When Ag2BeSnS4 in I-4 (element: Sn) is calculated with r2SCAN-L, the mean shielding of ¹¹⁹Sn is 2618 ppm and the spread of ¹¹⁹Sn's shielding between its sites is 0 ppm.